Simulation summary

| Crystal | Symmetry | System | Method | Remark | Result |
|---|---|---|---|---|---|
| β-Ga2O3 (C2/m) with Sn on 2.5% of the Ga sites (9.5×10²⁰ cm⁻³) | - | periodic array of neutral dopants, site beside 6 O, at the undoped r2SCAN lattice, no spin-orbit coupling | r²SCAN | not checked against measurements | calculated band gap of the pristine host 2.964 eV |
| amorphous SiO2 with 4.1 OH per nm² | - | etch step (*O)3Si(OH) + HF(g) + H2O(g) → (*O)2SiF(OH) + *OH + H2O(g) (HF breaking the Si-O back bond, with H2O as the proton's relay), at a site where one Si atom starts bonded to O at 1.59, O at 1.61, O at 1.64, O at 1.65 Å, 1.45 nm² cell | r2SCAN+rVV10 | one patch of a glass that a learned potential made; one site of one small amorphous model; the surface is metastable, as it has a lower form | transition-state Bader charge of the reacting Si atom 3.36 e; transition-state Bader charge of the reacting F atom -0.85 e |
| reaction Ta((CH3)3CN)(N(CH3)2)3(NH2)* → Ta((CH3)3CN)(N(CH3)2)3(NH)* + H* on N-terminated ε-TaN(10-11) | - | - | rev-vdW-DF2 | this method puts whole depositions too far uphill | surface reaction energy ΔE, each adsorbate in its own cell -1.18 eV |
| amorphous TiO2 with 4.1 OH per nm² | - | MoCl5 adsorbed on a full inhibitor layer of butylphosphonic acid (bound by BuPO3H2 + OH* → PC4H10O3* + H2O; 3.4 per nm²), less one molecule per cell,, 1.46 nm² cell | rev-vdW-DF2//r2SCAN+rVV10 | not checked against measurements; one patch of a glass that a learned potential made; the reference layer relaxed to a lower form | molecular E_ads, negative for exothermic adsorption -1.08 eV |
| bare CoSi2(111), ending in a Si-Co-Si trilayer | - | surface Co atom (bonded to 7 Si, and to S of the adsorbate; 0.5 Å below the adsorbate-free surface's top heavy atom) beside intact adsorbed thiophene, coverage 0.91 per nm² | r2SCAN ΔSCF on r2SCAN+rVV10 geometries | its lab check passed, but had no case like this | binding energy offset of the cobalt 2p3/2 photoemission peak from the substrate's own peak -0.06 eV; initial-state part of BE(Co 2p3/2) − BE(substrate Co 2p3/2) 0.02 eV; final-state (screening) contribution to the Co 2p3/2 binding energy shift from the substrate line -0.08 eV |
| wurtzite AlN | P63mc | Zr on Al's site, charge +1, no free-carrier scattering, averaged over directions | HSE06 (partly with r2SCAN force constants) + T-matrix and Boltzmann transport | the same calculation in r2SCAN missed its lab check on dopants that give free carriers; the defect's scattering is probably a little low | phonon thermal conductivity at 300 K and a defect density of 1 × 10¹⁷ cm⁻³ 339 W/m·K; phononic thermal conductivity at 300 K with 1 × 10¹⁸ defects per cubic centimeter 327 W/m·K; lattice thermal conductivity κl (300 K, 1e19 defects/cm³) 265 W/m·K; κ_latt(300 K) at a defect concentration of 1×10²⁰ cm⁻³ 140 W/m·K; kL (300 K, defect conc. 1e21 cm⁻³) 44.7 W/m·K |
| isolated neutral Ir–Tl atom pair | - | collision: head-on, energy: CM frame, electronic state: lowest found | scalar-relativistic CCSD(T) | not checked against measurements; lacks spin-orbit coupling, which matters here; less sure, as one determinant describes the pair poorly | r_min(E = 1 eV) 2.055 Å; r_min(E = 3 eV) 1.958 Å; r_min(E = 10 eV) 1.790 Å |
| titanium disilicide | Cmcm, orthorhombic | vacant Ti site (Va_Ti) | r²SCAN | not checked against measurements; a lower path may exist | migration volume along c 7.6 Å³; ν* (Vineyard), ∥ c 430 THz; absolute value of the imaginary vibrational frequency at the transition state for the jump along the c axis 1.0 THz |
| HBr/monoclinic ZrO₂(-111) adsorption system, bare surface | - | not dissociated, surface concentration 0.75E14 cm-2 | r2SCAN+rVV10 | at best metastable, as a reacted form is lower in r2SCAN+rVV10 | shortest Br(adsorbate)-Zr(surface) bond length 3.09 Å; largest Δd(Br-H) on adsorption 0.006 Å |
| gaseous AlH2(vinyl) | - | name: dihydrido(vinyl)aluminium | ωB97X-D3(BJ) | - | charge on the Al atom from Hirshfeld population analysis (HPA) 0.52 e; Hirshfeld charge on each terminal H atom bonded to the central Al -0.16 e; net charge on the vinyl ligand from Hirshfeld population analysis -0.19 e |
| Co impurity at the hcp Ru (20-21)[1-210] symmetric tilt GB | - | substitutional (Ru replaced), solute loading 1.39 atoms per nm² | LDA + Landauer transport | the same calculation in r2SCAN missed its lab check on pure metals' clean boundaries; what a magnetic solute adds depends strongly on the functional; the functionals differ on the solute's moment; may not be converged; its magnetic state is unsure | spin-up areal resistance 0.966 fΩ m²; spin-resolved specific resistance (spin down) 0.966 fΩ m² |
| amorphous In-Ga-Zn oxide (In:Ga:Zn = 5:1:3) | - | Ga atom (bonded to 4 O; 3.78 Å from the defect) at interstitial H (charge +1; as a hydroxyl; nearest metals Zn at 2.3 Å, In at 2.6 Å, In at 2.7 Å, In at 2.7 Å and Zn at 3.0 Å) | LAK on r2SCAN geometries | such values missed their lab check; a learned potential made the glass | ⁷¹Ga quadrupolar coupling constant C_Q 12.6 MHz |